[rSCAN] HfMoN₂ (P6̄m2, No. 187): near-Fermi-level density of states (DOS, window half-width ≈ 0.4 eV) = 0.506 states/eV per atom
[PBEsol] Mg₇La (P4/mmm, No. 123), neutral Mg self-interstitial (Mgᵢ), 64-atom supercell at +2% (001) epitaxial strain: near-Fermi-level density of states (DOS, window half-width ≈ 0.4 eV) = 0.524 states/eV per atom
[WC] Hf2WTi2C5 (R3m): near-Fermi-level density of states (DOS, window half-width ≈ 0.4 eV) = 0.242 states/eV per atom
[LDA] Ti₃CN₂ (P2₁/m, No. 11), neutral C vacancy (V_C), supercell of 24 atoms: near-Fermi-level density of states (DOS, window half-width ≈ 0.4 eV) = 0.368 states/eV per atom
[revTPSS] TiAs (P6₃/mmc, No. 194), neutral As vacancy (V_As) (site 2 of 2), supercell of 32 atoms: near-Fermi-level density of states (DOS, window half-width ≈ 0.4 eV) = 0.604 states/eV per atom
[RPBE] NbTi3C4 (Pmmm), B substituting for C (site 2 of 3), 25% B: near-Fermi-level density of states (DOS, window half-width ≈ 0.4 eV) = 0.187 states/eV per atom
[r²SCAN] Heusler Ni2MnSn (Fm-3m): near-Fermi-level density of states (DOS, window half-width ≈ 0.4 eV) = 0.560 states/eV per atom, spin polarisation near the Fermi level = -33.03 %, maximum local spin moment = 3.912 μB
[LDA] SnSi₃Ge₄ (P3m1, No. 156), Bi atom occupying a Sn lattice site (Bi_Sn), 1/4 substitution: near-Fermi-level density of states (DOS, window half-width ≈ 0.4 eV) = 0.131 states/eV per atom